Simulation summary

At the PBEsol level, Au₂Ba₃OSr (Immm) (remark: doubtful: the cell and its end members may not have kept one structure) shows a Ba₄Au₂O–Sr₄Au₂O mixing energy (I4/mmm endmembers as reference) of -14.47 meV per atom.